* free-standing α-Al₂O₃(011̄2) slab (corundum, R3̄c) with 8 cation layers, indexed on a 4.8 × 4.8 × 13.0 Å cell, with 1 NH3 taken up on each face per 24 Å² cell: PBEsol on r2SCAN+rVV10 geometries (remark: not checked against measurements) surface energy (mean of both faces, relative to the crystal and free NH3 at 0 K) 0.86 J/m2, energy relative to the bulk α (corundum, R-3c) phase and free NH3 at 0 K 163.0 meV per cation, energy change from the bare film (per NH3 taken up, negative if favorable) -1.478 eV
* As in place of one Si atom 4.1 Å below the Si-terminated NbSi2(10-12) surface: rev-vdW-DF2 (remark: this method missed its lab check on pure metals) substitution energy (As taken from gaseous AsH3 minus 3/2 H2, Si returned to solid Si) -0.57 eV
* amorphous multicomponent oxide with In, Ga and Zn cations in a mole ratio of 2:1:1, In atom (neighbours O at 2.10, 2.11, 2.16, 2.17 and 2.22 Å; nearest metal In at 3.15 Å; 2.14 Å from the defect) at an O vacancy (charge +2; the missing O was bonded to 4 In; nearest metals In at 2.1 Å, In at 2.5 Å, In at 2.6 Å, In at 2.7 Å and Zn at 3.6 Å): HSE06 ΔSCF on r2SCAN geometries (remark: not checked against measurements; a learned potential made the glass; without the cell's charged background, about 0.2 eV higher per unit of positive charge) core-level In 3d binding-energy shift (relative to its element's mean in the defect-free film) 0.57 eV
* wurtzite GaN [P63mc], Si on Ga's site next to a vacancy of Ga, charge -2, atom: N with 3 Ga at 1.84 to 1.85 Å, 2.1 Å from the defect: r2SCAN Bader charge of N (ground state) -1.58 e, change in the Bader charge of N (from the perfect crystal) 0.03 e
* gas-phase reaction CH3C(NH)NH2 → NH2CNH + CH3: optB88-vdW//PBE0-D3(BJ) (remark: not checked against measurements) reaction enthalpy at 298 K 354.5 kJ/mol
* transition state of the gas-phase silylation Ni(tmeda)Cl2 + Si2H6 → Ni(tmeda)(SiH3)Cl + SiH3Cl, triplet path; tmeda: tetramethylethylenediamine: ωB97X-D3(BJ) Si-Cl distance (forming bond) 2.25 Å, Si-Cl Mayer bond order (forming bond) 0.75
* gas-phase dissociation MoO2Cl2(NMe3) → MoO2Cl2 + NMe3: PBE0-D3(BJ)//ωB97X-D3(BJ) (remark: not checked against measurements) bond dissociation energy at 0 K 0.86 eV
* gaseous YH2(OH), name: dihydrido(hydroxo)yttrium: ωB97M-V//ωB97X-D3(BJ) Y 5s share of the extra electron's orbital in the relaxed anion 32 %, Y 4d share of the extra electron's orbital in the relaxed anion 22 %, H 1s share of the extra electron's orbital in the relaxed anion 6 %, share of the extra electron's orbital in the relaxed anion that lies outside the free atoms' occupied shells 40 %, root-mean-square radius of the extra electron's orbital in the relaxed anion 2.7 Å